cubic PbAgLu [F4̄3m]; PBEsol with the coupling to phonons, with spin-orbit coupling; electronic specific heat coefficient γ including spin-orbit coupling: 1.21 mJ/(mol K²)
hexagonal AuAgRa [P6̄m2]; PBEsol with the coupling to phonons, with spin-orbit coupling; electronic specific heat coefficient γ including spin-orbit coupling: 2.68 mJ/(mol K²)